DFT results

CuBaSi2P3 [P2_1/m, no. 11], Ba-site vacancy, in the growth environment that most promotes this defect by r²SCAN with HSE06 band edges (remark: further charges may be stable) => formation energy (EF = Eg/2) 2.00 eV